GeSi4C5 (Cm, #8) by PET-OMat-S (machine-learned potential) => E_form -0.1 eV atom⁻¹
NbC (P-6m2) by DFT (LDA) (remark: doubtful: it includes the strain energy of another functional's geometry) => E_form -0.2 eV atom⁻¹ [experiment: NbC (Fm-3m): formation enthalpy = -33.2 kcal/mol (298 K)]
Mo-Ru-Co compound Mo2RuCo (P4/mmm, #123) by DFT-r2SCAN => cell volume per atom 14 A^3/atom
WInO4 (P-3m1), -3% biaxial strain in the (10-10) plane, other dimensions held by DFT-HSE06 => calculated band gap 4.6 eV
Ca2Ti2S3O3 (Fmm2) by DFT-HSE06 => calculated lowest direct bandgap 1.341 eV
Cu-Sn compound Cu4Sn (R-3m, #166) by PET-OMat-S (machine-learned potential) => cell volume per atom 15 A^3/atom
Lu-Au compound LuAu2 (P6/mmm, #191) by DFT-r2SCAN (remark: without LO-TO splitting) => highest optical phonon frequency at Γ 155 cm⁻¹
InGa7Se7S (P3m1), +3% biaxial strain in the (0001) plane by DFT (LDA) => calculated band gap 0.2 eV
calcium hafnium nitride (CaHfN2) (Pmmn, #59) by DFT-r2SCAN (remark: doubtful) => electron effective mass 0.37 m0
CoSi2 (I4/mcm) by revTPSS => electronic DOS in a window of about ±0.2 eV centered on the Fermi energy 0.344 states/eV per atom
Nb-W compound Nb5W2 (R-3m, #166) by r2SCAN+D3(BJ)-ATM+SOC => electronic DOS in a window of about ±0.2 eV centered on the Fermi energy 0.995 states/eV per atom
CSe2 (P42/mnm) by HSE06+D3 => cell volume per atom 36 A^3/atom